{"compound": "Pd20Te7", "space_group": "R-3", "system": "interstitial H atom (H(i))", "method": "r2SCAN", "H–host binding energy for a single guest atom [eV]": -0.22, "excess volume of the cell with one added H atom over the pristine cell [Å³]": 5.9, "ΔM_tot of the cell on adding one H atom [μB]": 0.00}